Simulation summary

## gas-phase reaction Al(OiPr)3 → Al(OiPr)2 + OiPr
a collision-limit estimate on r2SCAN-D4//PBE0-D3(BJ) results
remark: not checked against measurements
log10 of the upper limit to the high-pressure-limit rate constant (s⁻¹) at 200 °C: -29.4
log10 of the upper limit to the high-pressure-limit rate constant (s⁻¹) at 300 °C: -20.5
log10 of the upper limit to the high-pressure-limit rate constant (s⁻¹) at 400 °C: -14.3

## beta-Si3N4, vacancy–H defect pair (V_{N}–H_{i}), charge +1, spin 1/2, on the N site with 3 Si at a mean 1.73 Å, about Cs symmetry, nucleus: N with 3 Si at 1.71 to 1.75 Å, 1.71 Å from the atom with the most spin, mean of 2 alike
hybrid DFT (HSE06) results
remark: this charge is never the stable one
spin-up minus spin-down p occupation in the atom's PAW sphere: 0.024 electrons

## Si2N2O (Cmc2_1), N vacancy, spin magnetic moments of 0 and 1 μB in charge states +1 and 0, respectively
DFT (r2SCAN) results
remark: the same atoms are lower as another defect; such values missed their lab check
photoluminescence linewidth at 0 K for recombination of a conduction-band electron with the defect in charge state +1: 0.59 eV
spectral width of the emission at T = 0 K (h⁺ capture, initial q = 0): 0.57 eV

## monoclinic HfO2 (P2_1/c), Si–H defect pair (Si_{Hf}–H_{i}), charge -1, C1 symmetry, local vibrational mode: the 3rd highest of 6
DFT (r2SCAN) results
remark: its lab check passed, but had no case like this
harmonic wavenumber: 948 cm^-1
harmonic frequency with the defect's ²⁸Si replaced by ³⁰Si: 945 cm^-1

## Cl in place of one N atom 0.8 Å below the N-terminated ε-TaN(10-11) surface, Cl does not stay on-site when relaxed
rev-vdW-DF2 results
remark: metastable, as the impurity lies lower away from the site
z(Cl) − z(top atoms of clean surface): 1.26 Å
off-site relaxation distance of chlorine: 2.18 Å
minimum Cl–Ta interatomic distance: 2.45 Å
Bader net atomic charge Q(Cl): -0.64 e
maximum host-atom displacement Δr_max: 0.17 Å

## second transition state in the aqueous cleavage of the Si-O bond of Si(CH3)3-OSiH3 (a cluster model of a low-k organosilicate) by water (helped by H2SO4), 3 further explicit waters, etchant at 1 mol/L, its parts already together, associative path; at this point: Si-O breaks and H transfer
ωB97M-V/SMD//B3LYP-D4 results
bond order (Wiberg) of the Si–O linkage to the departing fragment: 0.20
partial charge on the central Si from IAO population analysis: 1.51 e
IAO charge on the leaving O: -0.87 e

## amorphous InGaZnO4 of low density (4.75 g/cm³), Ga atom (bonded to 4 O at 1.83 to 1.91 Å), defect-free, quenched sample 4
r2SCAN with semicore states results
remark: such values missed their lab check; a learned potential made the glass; the sign means little, as η is near 1
⁷¹Ga quadrupolar coupling constant C_Q: -17.4 MHz

## monoclinic ZrO2 (P21/c), interstitial H, charge +1, no free-carrier scattering, 1e20 defects/cm³, averaged over directions
r2SCAN + T-matrix and Boltzmann transport results
remark: this method missed its lab check on dopants that give free carriers; the defect's scattering is probably a little low; the host's anharmonic force constants fit less well than usual
lattice thermal conductivity reduction at 300 K: 3.7 %
increase in thermal resistivity at 300 K: 3.6 m K/kW

## a-InGaZnO (In:Ga:Zn = 2:1:1), O atom (neighbours Ga at 1.97 Å (which has 5 O), Zn at 1.97 Å (4 O), In at 2.07 Å (4 O), In at 2.56 Å (4 O); 2.75 Å from the defect) at an O vacancy (charge +1; the missing O was bonded to 3 In and 1 Zn; nearest metals Zn at 1.9 Å, In at 2.0 Å, In at 2.4 Å, In at 2.7 Å and Zn at 3.5 Å)
HSE06 on r2SCAN geometries results
remark: a learned potential made the glass; this form is never the stable one in HSE06
Ns↑ − Ns↓ in the atom's PAW sphere: 0.006 electrons
on-site p spin magnetisation within the PAW radius: 0.067 electrons

## e + OF → O+ + F- + e (ion-pair production, gas phase)
PBE0-D3(BJ)//ωB97X-D3(BJ) results
remark: not checked against measurements
thermochemical threshold Eth(0 K): 12.88 eV

## hydrogenated amorphous silicon nitride (SiN:H) with 20% H (modelled as Si44N62H26), reaction Si-H + H2S → Si-SH + H2 of one molecule with one Si-H bond, mean over 3 typical bonds
rev-vdW-DF2 on r2SCAN+rVV10 geometries results
remark: barely checked against measurements; the glass is a bond-switching model; probably about 0.2 eV too low, to judge by coupled cluster on molecules; at some sites it includes the molecule's move from another atom, where it may react more easily
transition-state energy above the molecule's lowest state beside the bond: 1.31 eV

## gas-phase reaction CH3C(O)OH + Si(OCH3)(OSiH3)3 → Si(OH)(OSiH3)3 + CH3OC(CH3)O, second reactant: a molecular model of a methoxy group; surface modeled: silica
ωB97X-D3(BJ) results
new H–O bond length in the first product: 0.96 Å
BO_Mayer(H–O) of the new bond in product 1: 0.93
new C–O bond length in the second product: 1.43 Å
Mayer bond order of the new C-O bond in the second product: 0.89
Hirshfeld charge of the reaction-site C atom in the second product: -0.03 e

## bare W(110) substrate, ordered monolayer of the phosphonic acid C11H25O4P (R-PO(OH)2 → RPO3H* + ½ H2, R = 11-hydroxyundecyl), grafting density 3.54 molecules/nm², 1 per simulation cell
r2SCAN+rVV10 on rev-vdW-DF2 geometries results
remark: this kind of calculation missed its lab check; such changes were mostly too negative
change in work function after coating (Δφ): -2.08 eV

## Si(110)-H surface, reaction AsH3(g) + H* → AsH2* + H2(g) (exchange with a surface group; the two bonds swap partners) at a surface Si atom, surface supercell of 1.25 nm²
r2SCAN+rVV10 results
d_As-Si (new bond, final state): 2.40 Å

## gas-phase reaction PFCl2 → PCl2 + F
a collision-limit estimate on r2SCAN-D4//PBE0-D3(BJ) results
remark: not checked against measurements
log10 of the upper limit to the high-pressure-limit rate constant (s⁻¹) at 200 °C: -35.5
log10 of the upper limit to the high-pressure-limit rate constant (s⁻¹) at 300 °C: -26.3
log10 of the upper limit to the high-pressure-limit rate constant (s⁻¹) at 400 °C: -19.9

## reaction Ti(N(CH3)2)(NH3)(Cp)* → Ti(NH3)(Cp)* + N(CH3)2* on N/Ti-terminated TiN(100)
optB88-vdW//rev-vdW-DF2 results
remark: the same calculation in rev-vdW-DF2 missed its lab check; a lower path, on which other bonds change too, may exist
forward activation barrier from the adsorbed reactant: 1.38 eV

## isolated neutral Ca–Ni atom pair, lowest state found, referenced to the free atoms
scalar-relativistic MP2 results
remark: not checked against measurements
interatomic potential at 1.1 Å: 35.65 eV

## gas-phase reaction ZnMeI → ZnMe + I
CCSD(T)//PBE0-D3(BJ) results
bond dissociation enthalpy (BDE) at 298 K: 343.2 kJ/mol

## gaseous Si(OEt)2, name: diethoxosilicon
binary-encounter-Bethe (BEB) theory on Hartree-Fock orbitals with an ωB97M-V threshold results
remark: not checked against measurements
k_ion (Maxwellian electrons, kBT = 2 eV): 3.6e-16 m³/s
k_ion (Maxwellian electrons, kBT = 3 eV): 2.8e-15 m³/s
k_ion (Maxwellian electrons, kBT = 5 eV): 1.9e-14 m³/s
k_ion (Maxwellian electrons, kBT = 10 eV): 1e-13 m³/s

## aqueous [Sr(NO3)(H2O)8]⁺, capped square antiprismatic, singlet, ligand bound by 1 O; ligand, in any protonation state: nitrate
ωB97M-V/SMD//B3LYP-D4 with no outer waters results
energy of the highest occupied molecular orbital: -10.280 eV
energy of the lowest unoccupied molecular orbital (which may be diffuse): 0.339 eV
solvation energy ΔE_solv in implicit solvent: -386.8 kJ/mol
magnitude of the dipole moment with the center of mass as origin: 21.84 D

## cubic GaP, interstitial O, Δμi = 0 for all elements, relative to the elemental phases
r2SCAN with HSE06 band edges results
remark: a lower state may be missing; not checked against measurements
energy of defect formation with the Fermi level at the gap centre: -1.32 eV
defect charge state q (EF at midgap): 0.00 e

## 4H-SiC (P6_3mc), vacancy–O defect pair (V_{Si}–O_{i}), 4H polytype, charge +1, spin 1/2, on the hexagonal site of Si, about Cs symmetry, nucleus: Si with 4 C at 1.87 to 1.90 Å, 4.57 Å from the atom with the most spin, mean of 2 alike
DD-PBE0 on HSE06 geometries results
remark: a lower, rearranged state exists
integrated spin magnetization in the atom's Voronoi volume: 0.007 electrons

## gaseous BH2(iPr), name: isopropylborane
binary-encounter-Bethe (BEB) theory on Hartree-Fock orbitals with an ωB97M-V threshold results
remark: not checked against measurements
k_ion (Maxwellian electrons, kBT = 2 eV): 1.5e-16 m³/s
k_ion (Maxwellian electrons, kBT = 3 eV): 1.5e-15 m³/s
k_ion (Maxwellian electrons, kBT = 5 eV): 1.2e-14 m³/s
k_ion (Maxwellian electrons, kBT = 10 eV): 6.9e-14 m³/s

## Gd,F-codoped polar orthorhombic Hf0.5Zr0.5O2 (Pca2₁) with Gd on 3.12% of cation sites and F on 1.56% of anion sites, zero stress, single Zr16Hf15GdO63F SQS, homogeneous polarization switching via the tetragonal phase
DFT (r2SCAN) results
remark: not checked against measurements
ferroelectric switching energy barrier: 57.9 meV per formula unit
ΔE(reversed − initial), same dopant site occupancy: 3.9 meV per formula unit
half of the polarisation reversal 2P_s along the c-axis: 50.1 μC/cm2

## bixbyite In2O3 (Ia-3), Ga on In's site, charge +1, spin 1/2, on the In site with 6 O at a mean 2.18 Å, about C1 symmetry, nucleus: In with 6 O at 2.11 to 2.34 Å, 2.34 Å from the atom with the most spin
PBEsol on HSE06 geometries results
remark: the isotropic part lacks core polarization
Fermi contact hyperfine parameter a of ¹¹⁵In: -40.7 MHz
anisotropic ¹¹⁵In hyperfine interaction constant b (A∥ = a + 2b): -1.67 MHz

## zinc-blende GaAs, Se on the As site, q = +1, n_def = 1 × 10²⁰ cm⁻³, no scattering by free carriers
HSE06 (partly with r2SCAN force constants) + T-matrix and Boltzmann transport results
remark: the same calculation in r2SCAN missed its lab check on dopants that give free carriers; the defect's scattering is probably a little low
lattice thermal conductivity κL at 300 K for a boundary mean free path of 20 nm: 6.86 W/m·K
lattice thermal conductivity κL at 300 K for a boundary mean free path of 100 nm: 15.5 W/m·K
lattice thermal conductivity κL at 300 K for a boundary mean free path of 1000 nm: 29.4 W/m·K

## (001)-oriented polar orthorhombic Hf0.5Zr0.5O2 (space group Pca2_1) between short-circuited (110)-oriented tungsten electrodes, monodomain layer 8 cation planes thick, ordered cation sublattice, +2% strain along both in-plane axes, abrupt junctions, bcc W strained to be commensurate with the layer, P taken as the difference from cubic fluorite
PBEsol on r2SCAN+rVV10 geometries results
remark: not checked against measurements
out-of-plane E-field in the film (negative if depolarizing): 1.8 MV/cm

## gas-phase dissociative ionization e⁻ + Et2S2 → CH3CH2SSCH2⁺ (rearranged) + CH3 + 2 e⁻, parent molecule: diethyl disulfide
CCSD(T)//ωB97X-D3(BJ) results
remark: not checked against measurements
thermochemical threshold Eth(0 K): 10.24 eV

## Nb_W + H adatom pair in a suspended 2H-WSe2 monolayer
hybrid DFT (HSE06) results
remark: the same atoms are lower as another defect; such sites, shapes and spins missed their lab check
net magnetic moment from spin at q = 0: 0.0 μB
nearest-neighbor distance of the Nb atom (to H) in the 0 charge state: 1.88 Å
Bader net charge on niobium in charge state 0: 1.44 e
nearest-neighbor distance of the H atom (to Se) in the 0 charge state: 1.67 Å
Bader net charge on hydrogen in charge state 0: -0.07 e
net magnetic moment from spin at q = -1: 1 μB

## bare AlN(10-10), Cl atom (bonded to Mo) of intact adsorbed MoO2Cl2, coverage 1.08 per nm²
PBEsol ΔSCF on r2SCAN+rVV10 geometries results
remark: its lab check passed, but had no case like this; partly dissociated, with a bond stretched by over 18%; at best metastable, as a reacted form is lower; less sure, as electrons probably drifted into a level that the hole pulls down
Cl 2p3/2 core ionization energy (relative to the vacuum level of the surface with no adsorbate, calibrated using one experimental peak): 204.12 eV

## β polymorph of Ga2O3 (C2/m) with 9.5×10²⁰ tantalum atoms per cm³ in place of 2.5% of its gallium atoms, neutral dopant in a periodic supercell, site coordinated by 6 O, undoped r2SCAN lattice parameters, without SOC
TASK on r2SCAN geometries results
remark: the same calculation in HSE06 missed its lab check
rigid-band electron optical mass along [100] of the dopant-free host at the same carrier concentration: 0.456 m_0
Drude optical mass parallel to b for the undoped host bands rigidly filled with the same number of conduction electrons: 0.433 m_0
optical mass m*_opt normal to the ab plane (undoped host, rigid bands, same electron concentration): 0.427 m_0

## aqueous cleavage of the Si-O bond of Si(OCH3)2(CH2OC(O)(CH2CH2CH3))-OCH3 by acid hydrolysis with H3O⁺, 3 extra explicit H2O, [etchant] = 1 M, associative pathway
LC-ωPBE-D3(BJ)/SMD//B3LYP-D4 results
remark: this method missed its lab check; the change with temperature is unreliable; probably too high, as the hydronium must stay beside the bond
decadic logarithm of the Eyring–Polanyi rate per bond in s⁻¹ at 80 °C with etchant at 1 mol dm⁻³: 0.4
decadic logarithm of the Eyring–Polanyi rate per bond in s⁻¹ at 160 °C with etchant at 1 mol dm⁻³: 0.6